DFT results

- clean Cu(111), reaction [C7H8N]* + Ru(EtCp)2 → EtCp* + [C7H8N]Ru(EtCp) (Ru(EtCp)2 = bis(ethylcyclopentadienyl)ruthenium) at a full inhibitor layer of p-toluidine (bound by toluidine → C7H8N* + ½ H2; 4.0 per nm²), 1.48 nm² cell, gas at 10 Pa: transition-state theory on r²SCAN+rVV10 (remark: not checked against measurements; a higher saddle may lie on the way; a surface atom is drawn up, over an unknown barrier; an inhibitor lifts off the surface, over an unknown barrier; from a constrained structure, not a true saddle; the products lie above the transition state; with estimated vibrations) log10 of the first-order pre-exponential factor for reaction of the adsorbed species in s⁻¹ at 250 °C 13.9, lg(k/s⁻¹) for the reaction starting from the adsorbed state, 250 °C -26.7